Computed values

TaPdNi2Ge2 (space group P4mm)
functional: DFT-r2SCAN
remark: without LO-TO splitting
maximum zone-center phonon frequency (no LO-TO splitting): 283 1/cm